{"compound": "bare cobalt(0001)", "system": "reaction CoCp2 → C10H9Co* + H* (by C-H scission; CoCp2 = bis(cyclopentadienyl)cobalt), A = 0.84 nm² per cell", "method": "rev-vdW-DF2//r²SCAN+rVV10", "remark": "r2SCAN+rVV10 missed its lab check on barriers; crowded by its periodic images; the adsorbed molecule has a nearly broken bond", "transition-state energy relative to the adsorbed state [eV]": 0.37}
{"compound": "reaction TiF* + H* → Ti* + HF* on Si/Ti-terminated C54-TiSi2(131) (axes a < b < c)", "method": "rev-vdW-DF2", "remark": "this method puts whole depositions too far uphill", "reaction energy with each species adsorbed separately [eV]": 1.94}
{"compound": "CH3CCHCCH2* → CH3CCHCCH* + H* on Co/Si-terminated CoSi(100)", "method": "rev-vdW-DF2", "remark": "not checked against measurements", "reaction energy with each species adsorbed separately [eV]": -0.08}
{"compound": "reaction Zr(N(CH3)2)3* → Zr(N(CH3)2)2* + N(CH3)2* on Si-terminated ZrSi2(021) (axes c < a < b)", "method": "r²SCAN+rVV10//rev-vdW-DF2", "remark": "this method puts whole depositions too far uphill", "reaction energy with each species adsorbed separately [eV]": -0.78}